First-principles data

InAlO3 (indium aluminum oxide) (R32), oxygen-site sulfur (next to 2 Al and 2 In), 1/24 substitution by HSE06@PBE -> calculated largest energy gap near the Fermi level 3.419 eV, calculated energy gap between occupied and unoccupied states 3.419 eV